[optPBE-vdW] VPd in Pmma, +1.5% uniaxial strain along [100], other dimensions held (remark: without LO-TO splitting): top zone-centre optical mode = 220 1/cm